| Compound | Symmetry | System | Theory | Remark | Result |
|---|---|---|---|---|---|
| LaNi7O12 | Im-3 | on the lattice of LuNi7O12 | r2SCAN | - | density of states within about 0.4 eV of the Fermi energy 0.274 states/eV per atom; spin polarization ratio near the Fermi energy 7.50 %; largest local spin magnetic moment μ_spin 0.952 μ_B |
| Cu4Al | P213 | +1% biaxial strain in the (110) plane | PBEsol | doubtful | density of states within about 0.4 eV of the Fermi energy 0.308 states/eV per atom |
| Ti2Hf3Se9Te | P3m1 | -3% uniaxial strain along [11-20] | OFR2 | doubtful: the average over energy may be far from the value at the Fermi level itself, and can even change the other way | density of states within about 0.4 eV of the Fermi energy 0.229 states/eV per atom |
| Sn3NbS2Se6 | P3m1 | - | vdW-DF-cx | - | density of states within about 0.4 eV of the Fermi energy 0.238 states/eV per atom |